Task: estimate the r2SCAN+rVV10 result for Gd2IrO5 [P21/c] (remark: the magnetic order is undecided).
Answer: largest atomic magnetic moment 6.83 μ_B, μ0M 0.12 T, spin polarization ratio at the Fermi energy (absolute value) 100 % and magnetic energy difference ΔE = E_other − EFM (lowest-energy other order) -4 meV per magnetic atom

Q: What does r2SCAN give for cadmium iridium oxide (Cd3IrO6) [R-3c]?
A: The largest atomic magnetic moment is 1.12 μ_B, the μ0M is 0.00 T and the magnetic energy difference ΔE = E_other − EFM (lowest-energy other order) is -63 meV per magnetic atom.

Q: What does r2SCAN give for lithium yttrium iron sulfide (Li2Y2FeS5) [P3m1] (remark: the magnetic order is undecided)?
A: The largest atomic magnetic moment is 3.26 μ_B and the μ0M is 0.00 T.

Q: What does r2SCAN+rVV10 give for iron scandium selenide (FeScSe3) [I41/amd]?
A: The largest atomic magnetic moment is 3.62 μ_B, the μ0M is 0.00 T, the spin polarization ratio at the Fermi energy (absolute value) is 0.00 % and the magnetic energy difference ΔE = E_other − EFM (lowest-energy other order) is -260 meV per magnetic atom.